InGa4As3NSb (Cm) was studied in r2SCAN meta-GGA, where its energy of mixing from InGa4As4Sb and InGa4N4Sb in the Cm structure equals 39.10 meV/atom.